Simulation summary

the reaction (Cp)* + O* → cyclo[CCHCHCHCH]* + OH* on W(110) / optB88-vdW//rev-vdW-DF2 (remark: not checked against measurements) / energy of reaction with all species adsorbed separately: 1.02 eV
OH-terminated amorphous Al2O3 (7.2 OH nm⁻²), reaction AlMe3 → AlMe2* + Me* (AlMe3 = trimethylaluminium) at a full inhibitor layer of bis(dimethylamino)dimethylsilane (bound by SiMe2(NMe2)2 + H* → SiC4H12N* + C2H7N; 1.8 per nm²), 1.11 nm² cell / r2SCAN+rVV10 (remark: not checked against measurements; one patch of a glass that a learned potential made; the slab has a lower form) / reaction energy from the separated reactants to the adsorbed products: -0.75 eV
breakdown of CH2NH2 already adsorbed on molybdenum (110) into CH2* and NH2* / RPBE//rev-vdW-DF2 (remark: not checked against measurements) / energy of reaction with all species adsorbed separately: -0.86 eV
amorphous SiO2 with 4.1 OH per nm², reaction [C4H10O2Si]H* + Hf(NMe2)4 → [C4H10O2Si]Hf(NMe2)3* + HNMe2 (Hf(NMe2)4 = tetrakis(dimethylamido)hafnium) at a full inhibitor layer of butyltrihydroxysilane (bound by Si(nBu)(OH)3 + H* → SiC4H11O2* + H2O; 2.8 per nm²), less one molecule per cell,, 1.45 nm² cell / HSE06-D3(BJ)//r2SCAN+rVV10 (remark: not checked against measurements; one patch of a glass that a learned potential made; the slab has a lower form) / reaction energy from the separated reactants to the adsorbed products: -2.46 eV / reaction energy from the separated reactants to the separated products: -1.48 eV